{"formula": "Co4NiSi5", "sg": "P4/m", "case": "neutral Ni-on-Co antisite, 30-atom cell", "xc": "PBEsol+DMFT", "largest lasting moment of a d shell in the paramagnet [μB]": 0.195, "largest instantaneous moment of a d shell [μB]": 1.310}
{"formula": "(010) RuIrCo4 surface", "sg": "Amm2", "case": "6.5 Å slab", "xc": "HSE06 hybrid DFT", "remark": "doubtful: the cells may be in different spin or electronic states, so their differences needn't come from the stated change", "density of states within about 0.2 eV of the Fermi level [states/eV per atom]": 0.377, "spin polarisation near the Fermi level [%]": 14.82}